Computed values

Within r2SCAN+SOC, neutral Mg on the Ir site (MgIr) (site 2 of 2) in ordered Mg1.5Zn0.5IrSi [P3m1, trigonal] (32-atom cell) is found to have a density of states within about 0.4 eV of the Fermi level of 0.185 states/eV per atom. Ni at the Co position (NiCo) in Co2FeScC [P4/mmm, tetragonal] (1 in 12) was studied in DFT (LDA), where its density of states within about 0.4 eV of the Fermi level equals 0.770 states/eV per atom, its spin polarisation near the Fermi level equals -20.55 %, its net spin moment of the cell equals 4.455 μB and its largest spin moment on one atom equals 0.454 μB. Sc8FeCu2 [C2/m] was studied in DFT-PBEsol, where its density of states within about 0.4 eV of the Fermi level equals 0.844 states/eV per atom, its shear modulus (Hill average) equals 33.85 GPa, its Young's modulus (Hill average) equals 88.70 GPa, its Poisson's ratio (Hill average) equals 0.310, its longitudinal speed of sound in a polycrystal equals 5.365 km/s and its transverse speed of sound in a polycrystal equals 2.815 km/s. Within DFT (LDA), As at the Bi position (AsBi) in Ti4C3Bi [P6_3/mmc, hexagonal] (12.5% As) is found to have a density of states within about 0.4 eV of the Fermi level of 0.462 states/eV per atom. Within DFT-PBEsol, Ag2Au6InSb [C2] is found to have a density of states within about 0.4 eV of the Fermi level of 0.276 states/eV per atom, a highest zone-centre vibration of the computed cell of 148.1 cm⁻¹ and an energy of mixing from AgAu3Sb and AgAu3In in the C2/c structure of -5.081 meV/atom. Within DFT-r2SCAN, Bi at the Ru position (BiRu) in RuO2 [Pa-3, cubic] (12.5% Bi) is found to have a density of states within about 0.4 eV of the Fermi level of 0.561 states/eV per atom. Zn at the Pb position (ZnPb) in PbPd2Sc2 [P4/mbm, tetragonal] (1 in 6) was studied in r2SCAN+SOC, where its density of states within about 0.4 eV of the Fermi level equals 0.542 states/eV per atom. Within DFT-r2SCAN, Hf at the Pd position (HfPd) in B2 AlPd (3.7% Hf) is found to have a density of states within about 0.4 eV of the Fermi level of 0.327 states/eV per atom.